Computed values

Task: estimate the rSCAN result for calcite-type VBO3 (R-3c, no. 167) (magnetic moments reversed on every other (0001) plane).
Answer: max. atomic spin moment ms 1.792 Bohr magnetons